We ran rMS-RPBEl on niobium disulphide (NbS2) (Pa-3) (remark: doubtful: it includes the strain energy of another functional's geometry) and found that its ΔE relative to R3m is 454.7 meV per atom.